Computed values

At the LAK on r2SCAN geometries level, an In atom (bonded to 4 O; to 5 O without the defect; 2.75 Å from the defect) at an O vacancy (charge +2; the missing O was bonded to 2 In, 1 Ga and 1 Zn; nearest metals Zn at 2.5 Å, In at 2.5 Å, Ga at 2.7 Å, In at 2.8 Å and Zn at 3.1 Å) in amorphous InGaZnO4 (remark: such values missed their lab check, which had only other elements; a learned potential made the glass) shows a quadrupole coupling C_Q of ¹¹⁵In of -131 MHz.